Simulation summary

- gaseous AlH3: r²SCAN+rVV10 dimer formation energy from two monomers per dimer, negative if bound -1.80 eV